Simulation summary

Compound & System & Functional & Remark & E$_{seg}$ vs. substitutional solute in bulk Mo (E$_{seg}$ < 0: segregation favored) [eV] \\
\hline
Cl at the Σ5 symmetric tilt grain boundary with [001] tilt axis and (310) GB plane in bcc Mo & interstitial site of lowest energy, 1 impurity atom per 0.78 nm² & r²SCAN & this method missed its lab check & -1.64 \\